Simulation summary

[r²SCAN+rVV10] NiAl (110)–ZrO2 (−111) (baddeleyite structure) interface (remark: this method failed a lab check: a work of adhesion's change between two substrates): reversible work per unit area to separate the interface into two free surfaces = 1.02 J m-2, work of adhesion Wad (at most 2γ_metal) = 1.02 J m-2, Young contact angle θY = 119 degrees
[r²SCAN+rVV10] P42/mnm CoF2(100) on I41/amd TiO2(101): work per unit area to separate the interface into two free surfaces = 0.865 J m-2, smallest cross-interface atomic separation = 1.88 angstrom, interface dipole (ID) = -0.192 eV
[r²SCAN+rVV10] F-43m BeS(110) on P3121 AlAsO4(01-12): smallest cross-interface atomic separation = 1.44 angstrom
[r²SCAN+rVV10 with HSE06 band edges] LaOF (100) on a Bi2O2Se (103) substrate: valence band discontinuity ΔEv (positive if higher in LaOF) = -1.40 eV, conduction band discontinuity ΔEc (positive if higher in LaOF) = 4.04 eV